First-principles data

At the DFT-r2SCAN level, tetragonal AsLuO8VY (I-4m2) shows a density of 5.538 g cm⁻³, an average nearest-neighbor distance of 1.793 angstrom, an a-axis lattice constant of 7.045 angstrom, a length of lattice vector c of 6.256 angstrom, a mean Y–neighbor distance (8 nearest neighbors) of 2.347 angstrom and a mean Lu–neighbor distance (8 nearest neighbors) of 2.338 angstrom. At the DFT-r2SCAN level, alpha-B (R-3m) (+2.25% uniaxial strain along [11-20]) shows an a-axis lattice constant of 4.903 angstrom, a length of lattice vector c of 12.50 angstrom, a density of 2.448 g cm⁻³, an average nearest-neighbor distance of 1.722 angstrom, a distance from boron to the closest atom in its first coordination shell of 1.668 angstrom and a longest B–neighbour distance in the first coordination sphere of 2.108 angstrom. In experiments on unstrained B (phase not stated), the density is 2.3 g/cm³ (293 K). In experiments on unstrained B (α-rhombohedral, R-3m), a = 4.908, c = 12.567 Å. According to r2SCAN+D3(BJ), monoclinic C2Nb3Si2V (Pm) has a calculated bandgap energy of 0.0 eV. At the MS-B86bl level, orthorhombic C3GeSi4 (Pmm2) (+2% biaxial strain in the (001) plane, other dimensions held) (remark: doubtful) shows a strain energy of 11.51 meV/atom.